Q: What does HSE06 ΔSCF on r2SCAN+rVV10 geometries give for a C atom (in C3H9OSi; bonded to 3 H and Si; one of 2 alike) of reacted SiMe3(OMe) (split into C3H9OSi (on Al and O) and CH3 (on Al)) on bare α-Al2O3(0001) (coverage 0.73 per nm²) (remark: its lab check passed, but had no case like this; other products may be lower)?
A: The BE(C 1s) relative to E_vac of the surface prior to adsorption (single-line experimental calibration) is 289.43 eV.